Calculated properties

r2SCAN gives a Ga atom occupying a Si lattice site (Ga_Si) (site 6 of 6) in Si3C4 [Imm2] (Ga doping level: 8.33%) a DOS near E_F (about ±0.4 eV) of 0.067 states/eV per atom.

HSE06 gives RuRh7Pt4 [P-3m1] a DOS near E_F (about ±0.4 eV) of 1.001 states/eV per atom.